{"compound": "Fe5Ga", "space_group": "Cmmm", "method": "GGA-PBEsol", "E_form [eV per atom]": -0.07}
{"compound": "W2RuPt", "space_group": "Pmmm", "method": "GGA-PBEsol", "lowest Γ-point phonon frequency excluding acoustic modes (imaginary reported as negative) [1/cm]": 103.0}
{"compound": "C12H10Cl2HgN2O4", "space_group": "P-1, triclinic", "system": "2 GPa", "method": "r²SCAN+D3(BJ)", "remark": "doubtful", "harmonic mean of the directional hole effective masses [m0]": 1.815}
{"compound": "Sn2As2Se5", "space_group": "P-3m1", "method": "MACE-MPA-0+D3(BJ) (machine-learned potential)", "elastic stiffness coefficient c44 [GPa]": 26.19, "ν_VRH": 0.291}
{"compound": "Nb3AlN", "space_group": "Cmcm", "method": "r²SCAN", "bulk modulus K [GPa]": 209}
{"compound": "PbSn4S5", "space_group": "R-3m, rhombohedral", "method": "r²SCAN", "atomic volume [Å³ per atom]": 24.9}
{"compound": "ordered Mg0.5Zn0.5PbTe2", "space_group": "Pmm2, orthorhombic", "method": "SCAN", "remark": "doubtful: it includes the strain energy of another functional's geometry", "E_form [eV per atom]": -0.39}
{"compound": "Mg4Au3In", "space_group": "P4/mmm, tetragonal", "method": "r²SCAN", "electronic density of states near the Fermi level (within about 0.2 eV) [states/eV per atom]": 0.288}
{"compound": "Sr4IrAg3", "space_group": "R-3m", "method": "GGA-PBEsol", "atomic volume [Å³ per atom]": 26.3}
{"compound": "Hf5Fe4Ge", "space_group": "P4/mmm, tetragonal", "method": "GGA-PBEsol", "E_form [eV per atom]": -0.36}
{"compound": "CaFeRhP2", "space_group": "F222, orthorhombic", "system": "F222 ordering", "method": "PET-OMat-S (machine-learned potential)", "G_VRH [GPa]": 58.50, "Young's modulus E in the Hill approximation [GPa]": 137.2, "maximum zone-centre vibrational frequency of the computational cell [1/cm]": 398.8, "ΔE relative to the I-4m2 configuration [meV/atom]": -27.45, "ν_VRH": 0.172, "polycrystalline longitudinal elastic wave velocity vl [km/s]": 5.126}
{"compound": "ordered Cs2RbSb0.5P0.5", "space_group": "P-6m2, hexagonal", "system": "lattice fixed to that of Cs4K2SbP", "method": "N12", "elastic stiffness coefficient c11 [GPa]": -0.48, "elastic stiffness coefficient c12 [GPa]": 32.01, "elastic stiffness coefficient c13 [GPa]": 5.59, "elastic stiffness coefficient c33 [GPa]": 17.96, "elastic stiffness coefficient c44 [GPa]": 4.79}
{"compound": "LaPtAuGa2", "space_group": "P4/nmm, tetragonal", "method": "r²SCAN", "E_form [eV per atom]": -0.96}
{"compound": "ScTa2Ga4", "space_group": "I4/mmm, tetragonal", "method": "r²SCAN", "E_form [eV per atom]": -0.42}
{"compound": "Co4SnGe", "space_group": "Pmc21", "method": "PET-OMat-S (machine-learned potential)", "atomic volume [Å³ per atom]": 12.7}
{"compound": "KNa2VSe4", "space_group": "I-42m, tetragonal", "method": "GGA-PBEsol", "me* [m0]": 0.90}
{"compound": "Au2InBi2", "space_group": "P63/mmc", "method": "GGA-PBEsol", "atomic volume [Å³ per atom]": 25.7}
{"compound": "Hf2V3Rh", "space_group": "R-3m, rhombohedral", "system": "under biaxial strain of +1% in the (0001) plane", "method": "GGA-PBEsol", "electronic density of states near the Fermi level (within about 0.2 eV) [states/eV per atom]": 0.678, "strain energy [meV/atom]": 2.205, "mean in-plane stress σ∥ (positive = tensile) [GPa]": 2.193}
{"compound": "Nb3SnC", "space_group": "Cmcm, orthorhombic", "method": "GGA-PBEsol", "electronic density of states near the Fermi level (within about 0.2 eV) [states/eV per atom]": 0.639}
{"compound": "SrAg3Al2", "space_group": "P6/mmm, hexagonal", "method": "GGA-PBEsol", "E_form [eV per atom]": -0.26}
{"compound": "Cs3SbBr6", "space_group": "Fm-3m, cubic", "method": "HSE06", "calculated VBM–CBM gap [eV]": 3.60}
{"compound": "ZrTaRu2", "space_group": "P4/mmm, tetragonal", "system": "+2.4% [100] uniaxial strain", "method": "HSE06", "atomic volume [Å³ per atom]": 16.3}
{"compound": "Nb3V", "space_group": "Cmcm, orthorhombic", "system": "-1% [001] uniaxial strain", "method": "BEEF-vdW", "atomic volume [Å³ per atom]": 17.0}
{"compound": "Pd2Au3AgIn3", "space_group": "P-62m, hexagonal", "system": "5 GPa", "method": "MVS", "calculated VBM–CBM gap [eV]": 0.00}
{"compound": "Al3BN2Sb2", "space_group": "Pm, monoclinic", "method": "LDA", "E_form [eV per atom]": -0.47}
{"compound": "C4H6N2S4", "space_group": "P-1, triclinic", "system": "1 GPa", "method": "LC-ωPBE", "calculated minimum direct band gap [eV]": 6.865}
{"compound": "CsCl-type CoSi", "space_group": "Pm-3m", "system": "-3% biaxial strain in the (001) plane", "method": "r²SCAN-L", "remark": "doubtful", "strain energy [meV/atom]": 0.780}
{"compound": "tetragonal tungstic oxide", "space_group": "P4/ncc, tetragonal", "system": "+0.75% [001] uniaxial strain", "method": "GGA-PBEsol", "remark": "doubtful: the reference from which the result counts may be unsound", "mean transverse strain ε_trans [%]": -1.367}
{"compound": "Pb2TiSnO6", "space_group": "P4/mmm", "method": "TPSS", "remark": "doubtful: it includes the strain energy of another functional's geometry", "E_form [eV per atom]": -1.94}
{"compound": "BaPbO2", "space_group": "P4/mmm, tetragonal", "method": "r²SCAN", "elastic stiffness coefficient c13 [GPa]": 53.21, "elastic stiffness coefficient c33 [GPa]": 160.9, "elastic stiffness coefficient c44 [GPa]": 35.33, "ν_VRH": 0.300, "polycrystalline longitudinal elastic wave velocity vl [km/s]": 4.164, "transverse sound velocity vt of the polycrystalline aggregate [km/s]": 2.224}
{"compound": "C6H8FNSe2", "space_group": "P41, tetragonal", "method": "rVV10", "elastic stiffness coefficient c13 [GPa]": 11.95, "elastic stiffness coefficient c33 [GPa]": 18.05, "elastic stiffness coefficient c44 [GPa]": 11.29, "ν_VRH": 0.316}
{"compound": "BaGe7P12", "space_group": "R-3, rhombohedral", "system": "under biaxial strain of -2% in the (0001) plane", "method": "r²SCAN", "atomic volume [Å³ per atom]": 21.1}